Computed values

Q: What does HSE12s give for PbAl2S4 in I422, no. 97?
A: The calculated smallest direct gap is 3.255 eV.

Q: What does r2SCAN give for BaLaCoRuO6 in I-4, no. 82?
A: The net magnetic moment is 0.60 μB per atom.

Task: estimate the LDA result for NiIr2Si2 in P-3m1.
Answer: volume 13.2 Å³ per atom

Task: estimate the WC result for NbCo4Ti5 in P4/mmm, no. 123.
Answer: density of states within about 0.2 eV of the Fermi level 1.020 states/eV per atom, spin polarisation near the Fermi level 11.72 % and largest spin moment on one atom 0.886 μB

Q: What does r2SCAN give for V5Se4 in I4/m, no. 87 (with the lattice vectors of Cr5Se4)?
A: The mean distance to the nearest neighbour is 2.532 Å and the mean distance from the V site to its first shell of neighbours is 2.568 Å.

Task: estimate the PET-OMat-S (machine-learned potential) result for InAlPAs in Pmm2, no. 25 (-1.5% [001] uniaxial strain).
Answer: volume 24.7 Å³ per atom

Task: estimate the r2SCAN result for MoGa2 in P6222 (+1.5% biaxial strain in the (0001) plane).
Answer: lattice constant a 5.383 Å, lattice constant c 13.13 Å, density 7.117 g/cm³, mean distance to the nearest neighbour 2.675 Å, shortest distance from Ga to its first shell of neighbours 2.646 Å and longest distance from Ga to its first shell of neighbours 3.176 Å

Task: estimate the r²SCANh result for CdGa4Se7 in C2/c.
Answer: calculated band gap 1.03 eV

Task: estimate the Stillinger-Weber (force field) result for Hg3S2Se in I-4m2.
Answer: volume 26.1 Å³ per atom

Q: What does PBEsol give for Fe5PtPd3Ni in P4mm, no. 99 ((100) biaxial strain, ε = -1.5%)?
A: The lattice constant c is 17.98 Å, the density is 11.31 g/cm³, the mean distance to the nearest neighbour is 2.562 Å, the shortest distance from Pd to its first shell of neighbours is 2.605 Å, the longest distance from Pd to its first shell of neighbours is 2.672 Å and the strain normal to the (100) plane is 1.007 %.

Q: What does r2SCAN give for Au2ZnSiS4 in I-4, no. 82?
A: The calculated band gap is 1.00 eV.

Task: estimate the PBEsol result for Li2MgZnN2 in R3m, no. 160.
Answer: mean electron effective mass 0.19 electron masses

Task: estimate the SevenNet-l3i5+D3(BJ) (machine-learned potential) result for C26H17F2NO4 in P-1, no. 2.
Answer: formation energy -0.24 eV per atom

Q: What does MS0 give for Li2MnCl4 in I-42m, no. 121 (++− spin pattern)?
A: The largest spin moment on one atom is 4.503 μB and the energy relative to the parallel start is -0.466 meV per Mn atom.

Task: estimate the HSE06 result for CsPo in Pbam, no. 55 ((001) plane strained biaxially by +3%, remaining dimensions unchanged).
Answer: calculated smallest direct gap 1.349 eV, energy relative to the unstrained cell 4.444 meV/atom and mean in-plane stress, positive in tension 0.506 GPa

Q: What does r2SCAN give for PbMg2Se2Te in P3m1, no. 156 (remark: doubtful)?
A: The calculated band gap is 1.01 eV.

Q: What does r2SCAN give for MgHg3Se2Te2 in Cmm2, no. 35?
A: The lattice constant a is 8.974 Å, the lattice constant b is 8.983 Å, the lattice constant c is 6.309 Å, the density is 6.786 g/cm³ and the mean distance to the nearest neighbour is 2.685 Å.

Task: estimate the EV93 result for Ag6TeO6 in R-3, no. 148.
Answer: calculated band gap 0.37 eV

Q: What does HSE06 give for gamma-WO3 (+4.5% [010]/[001] shear strain)?
A: The hole mass (harmonic mean over directions) is 1.751 m_e, the energy relative to the unstrained cell is 5.692 meV/atom and the shear stress is 2.819 GPa.

Q: What does PBEsol give for YCsO2 in P6_3/mmc, no. 194?
A: The formation energy is -2.54 eV per atom.

Q: What does PBEsol give for monoclinic NaNiO2 ((001) biaxial strain, ε = +1.5%)?
A: The net magnetic moment is 0.25 μB per atom.

Task: estimate the vdW-DF-C09 result for Ti6In2N in P-3m1, no. 164 (at p = 3 GPa).
Answer: density of states within about 0.2 eV of the Fermi level 1.188 states/eV per atom

Task: estimate the EAM (force field) result for FeNi3Ag in Cmcm (remark: without LO-TO splitting).
Answer: highest zone-center phonon frequency 260 cm⁻¹

Q: What does r2SCAN give for Hf2FeSi in Cmcm, no. 63 (remark: doubtful: it includes the strain energy of another functional's geometry)?
A: The formation energy is -0.50 eV per atom.

Task: estimate the AM05 result for Rb2FeO4 in Cmcm, no. 63 (NM calculation).
Answer: energy relative to the ferromagnetic start 487.2 meV per Fe atom

Q: What does LDA give for CdZnS2 in P3m1 (-1% biaxial strain in the (0001) plane)?
A: The mean electron effective mass is 0.15 electron masses.

Q: What does SCAN+rVV10 give for Ti2PtNiSi2 in R3m (+1.2% uniaxial strain along [11-20])?
A: The calculated band gap is 1.05 eV.

Task: estimate the r²SCAN+D3(BJ) result for C6H14N4O4Te2 in P-1, no. 2 (remark: doubtful).
Answer: mean electron effective mass 3.34 electron masses

Task: estimate the rVV10 result for C18H4F4N4Te4 in P-1 (remark: without LO-TO splitting).
Answer: highest zone-center phonon frequency 3122 cm⁻¹

Task: estimate the LDA result for Nb2Ag in Cmmm (remark: doubtful: it includes the strain energy of another functional's geometry).
Answer: formation energy 0.20 eV per atom

Task: estimate the r2SCAN result for CrFe2Ni5 in I4/mmm, no. 139 (remark: doubtful: it relaxed to a cell whose proportions differ from the given one's by over 8%).
Answer: density of states within about 0.2 eV of the Fermi level 0.674 states/eV per atom, spin polarisation near the Fermi level -19.10 %, shear modulus (Hill average) 81.35 GPa, Young's modulus (Hill average) 211.6 GPa, elastic constant C11 299.1 GPa and elastic constant C12 58.36 GPa

Q: What does HISS give for W4CoAl3 in Cm, no. 8 (with the lattice vectors of Ti4CoAl3)?
A: The calculated band gap is 0.00 eV.